Simulation summary

Rb₃FeCl₅ in I422 / r²SCAN+U+rVV10 / theoretical band gap 2.97 eV